Calculated properties

Crystal, Space group, Theory, Result
Nd5Co2O12, P1, r²SCAN+U, volume per atom 13.9 Å³/atom
brannerite-type MgV2O6, C2/m, r²SCAN+rVV10, convex hull distance ΔE_hull 24 meV atom⁻¹; cohesive energy per atom 5.88 eV/atom; density 3.33 g cm⁻³